Compound & Theory & Remark & Result \\
\hline
AuSn$_{4}$(010) deposited on ErAuSn(100) & r2SCAN+rVV10 & - & shortest nearest-neighbor distance across the interface 2.88 Å; interface dipole barrier 0.66 eV \\
Co$_{2}$MnGa(111)/CaZn$_{2}$P$_{2}$(0001) Schottky contact & r2SCAN+rVV10 with HSE06 band edges & this method failed a lab check: a barrier's change between two metals on one substrate & φ$_{Bn}$ 0.69 eV; φ$_{Bp}$ 0.80 eV \\